DFT results

TcNaO3 (P21/m)
functional: r2SCAN meta-GGA
formation energy: -1.75 eV/atom

LaGeBi2 (Pmma)
functional: optB86b-vdW
formation energy: -0.46 eV/atom

CoAlGe (Pnma)
functional: r2SCAN meta-GGA
formation energy: -0.23 eV/atom

InLi3Te3 (Cmc21)
functional: r2SCAN+rVV10
formation energy: -0.87 eV/atom

Ca3SrN2F2 (R-3m)
functional: HSE06 hybrid DFT
formation energy: -2.00 eV/atom

PtNb (P4/nmm)
functional: r2SCAN meta-GGA
formation energy: -0.46 eV/atom

Sr4NaSiS4 (I-4)
functional: r2SCAN meta-GGA
formation energy: -1.93 eV/atom

Ni2KSi2 (I4/mmm)
functional: r2SCAN meta-GGA
formation energy: -0.17 eV/atom